{"formula": "Sc2TiSiO7", "sg": "Cm, #8", "xc": "rigid-ion Morse (force field)", "lowest Γ-point phonon frequency excluding acoustic modes (imaginary reported as negative) [cm^-1]": 31.16}